{"compound": "KAgCO3", "space_group": "Ibca", "method": "r²SCAN", "vibrational free energy (50 K) [meV/atom]": 84, "vibrational free energy (100 K) [meV/atom]": 80, "vibrational free energy (200 K) [meV/atom]": 66, "vibrational free energy (298 K) [meV/atom]": 44, "vibrational free energy (600 K) [meV/atom]": -55, "vibrational free energy (1000 K) [meV/atom]": -239}